Computed values

## Ge7Si3 (R3m)
SevenNet-l3i5 (machine-learned potential) results
formation energy per atom: 0.01 eV/atom

## SnMgH3 (#63)
DFT (LDA) results
remark: doubtful: it includes the strain energy of another functional's geometry
formation energy per atom: 0.16 eV/atom